First-principles data

LaTiSbO6 (space group P312) | HSE06 | calculated least direct gap 4.88 eV | density 5.51 g/cm³ | energy above competing phases -13 meV/atom
Hf6Zr3N (space group Cmc21), (001) surface | r2SCAN | surface energy 2.03 J/m2